{"compound": "monoclinic Mo3S5Se", "space_group": "Cm, monoclinic", "system": "freestanding sheet, 2-layer-thick film", "method": "HSE06@PBE", "theoretical band gap [eV]": 1.7}
{"compound": "Ga5Sb4Bi", "space_group": "R3m", "system": "(11-20) surface, 6.6 Å film", "method": "GGA-PBE", "ionization potential [eV]": 4.5}